First-principles data

With r2SCAN, we obtain for Co in place of Ti at the coincidence-lattice heterointerface of C54 TiSi2(001) and Si-terminated 3C-SiC(111) (substitutional on Ti, 1.2 Å off the interface plane, area per solute 0.59 nm², surface cells matched 3:7, θ = 10.7°, ε(SiC) = 1.6% and 1%, a < b < c convention) (remark: not checked against measurements; an idealized interface, with no sites tried inside the SiC) a solute segregation energy, referenced to a substitutional site in bulk TiSi2 (negative values favour segregation) of -1.56 eV.